{"formula": "low-density amorphous InGaZnO4 (mass density 4.75 g/cm³) containing an H_i defect", "case": "structure 7, 168 atoms per cell, EF = EC, μ = ½E(H2)", "xc": "HSE06 hybrid DFT", "remark": "a learned potential made the glass; not checked against measurements", "min. E_f over sites (charge state +1) [eV]": -1.04, "defect formation energy at the lowest-energy site (q = -1, only the hydride counted for q = -1) [eV]": 0.23}